Calculated properties

Ag2Zn2Sn(1 0 0) slab (No. 127), 3.9 Å thick film by r²SCAN => E_surf 0.73 J/m²
MnNi3 (I4/mmm), (100) surface, 3.5 Å film by r²SCAN => E_surf 2.32 J/m²
TiAu2Al(1 1 0) slab (No. 225), 9.0 Å thick film by r²SCAN => E_surf 1.35 J/m²
Ta2VC2(11-20) slab (No. 166), 9.2 Å thick film by r²SCAN => E_surf 3.56 J/m²
Ta12Cr(10-11) slab (No. 166), 4.6 Å thick film by HSE12 (remark: doubtful: it includes the strain energy of another functional's geometry) => E_surf 2.74 J/m²
Ba2Bi(1 0 0) slab (No. 139), 10.4 Å thick film by DFT-LDA (remark: doubtful: it includes the strain energy of another functional's geometry) => E_surf 0.62 J/m²
ordered Ga0.8Al0.2P(11-20) slab (No. 160), 5.8 Å thick film by GGA-PBEsol => E_surf 0.96 J/m²
CaAg2S2(11-20) slab (No. 164), 8.3 Å thick film by r²SCAN+SOC (remark: doubtful: it includes the strain energy of another functional's geometry) => E_surf 0.68 J/m²
Rh5In6(0 0 1) slab (No. 71), 20.3 Å thick film by HSEsol (remark: doubtful: it includes the strain energy of another functional's geometry) => E_surf 1.38 J/m²
TiRh(0 0 1) slab (No. 63), 8.5 Å thick film by r²SCAN => E_surf 2.17 J/m²
Rb2KAt3 (P-3m1), (11-20) surface, 7.8 Å film by rev-vdW-DF2 (remark: doubtful: it includes the strain energy of another functional's geometry) => E_surf 0.23 J/m²
PtCu4Ga(10-10) slab (No. 164), 3.6 Å thick film by AM05 (remark: doubtful: it includes the strain energy of another functional's geometry) => E_surf 1.92 J/m²